DFT results

amorphous InGaZnO_x (In/Ga/Zn molar ratio 4/2/3), O atom (neighbours Ga at 1.88 Å (which has 4 O), In at 2.05 Å (5 O), In at 2.06 Å (5 O); 2.43 Å from the defect) at an O vacancy (charge 0; the missing O was bonded to 3 In and 1 Zn; nearest metals Zn at 1.8 Å, In at 2.1 Å, In at 2.6 Å, In at 2.7 Å and Ga at 3.1 Å), 1 eV broadening, energy scale calibrated to ZnO's measured peak by r²SCAN with half a core hole (remark: such values missed their lab check; a learned potential made the glass) -> position of the 5th of 5 absorption peaks at the O K edge 542.9 eV
a regular Hf-O bond near the interface of monoclinic HfO2(001) on amorphous SiO2, 0.3 Å into the monoclinic HfO2 from interface 1, total charge 0, reaction: Hf-O + H2O → Hf-OH + H-O by r2SCAN (remark: one path at one site in one model; not checked against measurements) -> initial-state energy on the reaction path, measured from the bare neutral site and isolated H2O -0.90 eV, transition-state energy, E_TS, with the bare neutral site and H2O in the gas phase as the energy zero 0.58 eV, final-state energy on the reaction path, measured from the unreacted neutral site and isolated H2O -0.31 eV
samarium-doped ZrO2 in the polar Pca2_1 phase, Sm on 12.5% of cation sites with compensating V_O on 3.12% of O sites, stress-free, one quasi-random Zr28Sm4O62 cell by r²SCAN+rVV10 (remark: a more distorted form of the stress-free polar phase is lower) -> theoretical density 6.133 g cm⁻³, effective phonon frequency of the polar modes 274 cm-1
melt-quenched amorphous InGaZnO4 (quench rate 270 K/ps), O atom (bonded to 2 In and 1 Ga; 3.77 Å from the defect) at interstitial H (charge -1; as H on metal; nearest metals Zn at 1.6 Å, In at 1.8 Å, Ga at 2.5 Å, Zn at 3.0 Å and In at 3.2 Å) by r2SCAN (remark: not checked against measurements; a learned potential made the glass; usually not the lowest form at this charge; without the cell's charged background, about 0.2 eV higher per unit of positive charge; with the core hole its sign may differ) -> initial-state O 1s binding energy relative to the average for oxygen in the defect-free film 0.03 eV, initial-state O 1s core-level binding energy shift relative to the same atom in the defect-free structure 0.06 eV
hydroxylated (-111) surface of monoclinic ZrO2, bearing 4.5 bridging OH groups per square nanometre, reaction O-H* + Hf(NMe2)4 → O-Hf(NMe2)3* + HNMe2 (first ligand exchange), 1.33 nm² cell by r²SCAN+rVV10 (remark: not checked against measurements) -> adsorption energy prior to reaction, negative for binding -2.99 eV, energy of the separated products relative to the separated reactants -2.75 eV, ΔE_rxn from the separated reactants to the separated products, at the most favourable site found -3.19 eV, pre-desorption reaction energy, from separated reactants to adsorbed products -3.36 eV, energy needed to release the adsorbed product into the gas phase 0.61 eV
gas-phase dissociation MoCl5(SMe)⁺ (rearranged) → MoCl4(SMe)⁺ (rearranged) + Cl by ωB97M-V//ωB97X-D3(BJ) (remark: not checked against measurements) -> D(0 K) 1.79 eV
single antimony atom on the (100) face of copper by transition-state theory on PBEsol with r²SCAN+rVV10's prefactor (remark: the same calculation in r2SCAN+rVV10 missed its lab check on barriers) -> jump rate per path along the easiest diffusion direction at 25 °C 4.6 s⁻¹, jump rate per path along the easiest diffusion direction at 100 °C 1100 s⁻¹, jump rate per path along the easiest diffusion direction at 250 °C 520000 s⁻¹, jump rate per path along the easiest diffusion direction at 400 °C 1.6e+07 s⁻¹
gas-phase reaction BCl2(Me-amd) → BCl(Me-amd) + Cl, Me-amd: N,N'-dimethylacetamidinato by a collision-limit estimate on ωB97M(2)//PBE0-D3(BJ) (remark: not checked against measurements) -> upper bound on log10(k∞/s⁻¹) at 200 °C -31.0, upper bound on log10(k∞/s⁻¹) at 300 °C -22.6, upper bound on log10(k∞/s⁻¹) at 400 °C -16.6